Computed values

According to r2SCAN, a (113)-oriented BaAg$_2$In$_2$ surface (space group Pnma) has a work function of 3.4 eV.
According to r2SCAN, a (112)-oriented Pd$_8$Au$_2$Tl surface (space group C2/m) has a work function of 5.0 eV.